First-principles data

Ti4SbN2S (P-6m2); HSE06; heat of formation: -1.41 eV/atom
Ti2GeO6 (P-31m); MACE-MPA-0 (machine-learned potential); polycrystalline shear modulus in the Voigt-Reuss-Hill approximation: 108.9 GPa; polycrystalline Young's modulus (Hill): 278.5 GPa; C11: 384.7 GPa; C12: 158.9 GPa; C13: 138.1 GPa; C33: 280.6 GPa
tetragonal Hf6Ga2C (P4/mmm), on the lattice of Ti6Ga2C; HSE12s; DOS within ~0.2 eV of E_F: 0.505 states/eV per atom
In3BN3P (P3m1), +1% biaxial strain in the (11-20) plane; PBEsol; softest optical mode frequency at q = 0 (negative if unstable): 58.22 cm^-1
ScSn2TaO6 (Amm2); TASK; m_h* (harmonic average over directions): 0.652 m₀
tetragonal Ti2MoAl (P4/mmm); MS1; DOS within ~0.2 eV of E_F: 0.639 states/eV per atom; average v_F: 3.712 10⁵ m/s
cubic ZrPtPdZn (F-43m); LDA; DOS within ~0.2 eV of E_F: 0.579 states/eV per atom; average v_F: 4.912 10⁵ m/s
orthorhombic FePb (Cmmm); HSE06; average volume per atom: 21.6 A^3/atom
monoclinic V4InGa (C2/m); HSE06 (remark: without LO-TO splitting); highest Γ-point phonon frequency: 321 cm^-1
ScSnIO6 (P312), +1.2% biaxial strain in the (0001) plane; r2SCAN; average volume per atom: 14.3 A^3/atom
Pt7Ni (Fm-3m), +1% biaxial strain in the (001) plane; MEAM (force field) (remark: without LO-TO splitting); highest Γ-point phonon frequency: 203 cm^-1
orthorhombic SrZnC2N4 (Cmcm); HSE06; calculated electronic band gap: 4.35 eV
orthorhombic Cu2SiSe3 (Imm2); optB88-vdW; DOS within ~0.2 eV of E_F: 0.138 states/eV per atom
rhombohedral Sr2PtZn (R3m); HSE06; average volume per atom: 33.7 A^3/atom
orthorhombic Ag3Bi (Pmmn); LDA; heat of formation: 0.07 eV/atom
trigonal MoSi5Sn6 (P3m1); HSE06; calculated electronic band gap: 0.00 eV
trigonal PbAg2Se2 (P-3m1); PET-OMAD-S (machine-learned potential); K_0: 58 GPa
orthorhombic CsRb4Cl5 (Immm); r2SCAN; electron band mass: 0.43 m₀
tetragonal Ta2Mo3IrAl2 (P4mm); PBEsol; heat of formation: -0.22 eV/atom
tetragonal GeSi9 (I-4); r2SCAN; average volume per atom: 20.3 A^3/atom
hexagonal NbRuAl (P-6m2); r2SCAN; softest optical mode frequency at q = 0 (negative if unstable): -114.6 cm^-1
Zr3As4 (I-43d); r2SCAN+SOC; average volume per atom: 19.4 A^3/atom
cubic MgZrIrCo (F-43m); rMGGAC; DOS within ~0.2 eV of E_F: 0.174 states/eV per atom; average v_F: 3.239 10⁵ m/s
hexagonal Ti2NP (P63/mmc); PET-OMat-S (machine-learned potential); heat of formation: -1.44 eV/atom